Calculated properties

Compound; Case; Functional; Calculated lowest direct bandgap [eV]
WTe2; sheet, -0.8% biaxial strain in its plane; PBE0@PBE; 2.540